DFT results

With r2SCAN+rVV10, we obtain for Cl/Ge(100), coverage 6.3 Cl nm⁻², adsorbed on the clean p(2×2) buckled-dimer reconstruction (periodic surface cell, 1.28 nm² in area) (remark: from a provisional projection) a mean ICOHP per Cl–Ge bond, added Cl with 1 Ge neighbours of -6.59 eV and a mean Cl-Ge bond order (ICOBI) for added Cl bonded to 1 Ge of 0.92.